Calculated properties

| Formula | Case | Method | Remark | Initial-state Be 1s binding-energy shift from the perfect crystal (one atom 1.9 Å from the defect's centre) [eV] | Initial-state Be 1s binding-energy shift from the perfect crystal (one atom 2.0 Å from the defect's centre) [eV] | Initial-state Be 1s binding-energy shift from the perfect crystal (one atom 2.3 Å from the defect's centre) [eV] | Initial-state Be 1s binding-energy shift from the perfect crystal (one atom 3.1 Å from the defect's centre) [eV] | Initial-state Be 1s binding-energy shift from the perfect crystal (one atom 3.2 Å from the defect's centre) [eV] | Initial-state Be 1s binding-energy shift from the perfect crystal (one atom 3.3 Å from the defect's centre) [eV] |
|---|---|---|---|---|---|---|---|---|---|
| α-beryllia | B_Be-B_Be associate, charge state -2 | r2SCAN meta-GGA | such values missed their lab check, which had only other elements | -2.40 | -0.46 | -0.99 | -1.09 | -0.50 | -1.67 |